HSE06@PBE gives a neutral Se vacancy in Rb2Li2SeS in P21/m (24-atom cell) a calculated widest gap near the Fermi level of 2.363 eV and a calculated gap between filled and empty levels of 1.264 eV.